Calculations on NbVMo₂Pt₈ (space group Fmmm) with r2SCAN meta-GGA yield an average nearest-neighbor distance around V (CN = 12) of 2.769 angstrom.
With r2SCAN meta-GGA, we obtain for V₂CrRh₅ (space group Amm2) (remark: not the ground state) an average nearest-neighbor distance around V (CN = 12) of 2.668 angstrom.